First-principles data

formula  space group  system  method  ionization energy [eV]
InAl2As2Sb  Imm2, no. 44  (100) surface, 8.4 Å thick layer  DFT-PBEsol  5.0
ordered Ga0.4In0.6As  R3m, no. 160  (11-20) surface, 4.2 Å thick layer  DFT-r2SCAN  5.4